According to r2SCAN+rVV10, the reaction CH3Cl(g) → CH3* + Cl* (dissociative adsorption) at the two atoms of one dimer (bare Si and bare Si) on otherwise H-covered 3C-SiC(001)-2×1 (1.52 nm² cell) has a d(C–Si) at the TS (bond formed) of 3.62 Å, a d(Cl–Si) at the TS (bond formed) of 2.18 Å, a d(C–Cl) at the TS (bond cleaved) of 2.13 Å and a lower bound on ν‡ (imaginary mode, absolute value) of 615 cm^-1.